Crystal & Case & Method & Calculated smallest valence-to-conduction band gap at the same k-point [eV] \\
\hline
bismuth(III) telluride & isolated sheet & HSE06@PBE & 1.812 \\
molybdenum ditelluride & isolated sheet, bilayer, one layer rotated by 180°, Te at the hollow site & optB86b-vdW & 1.082 \\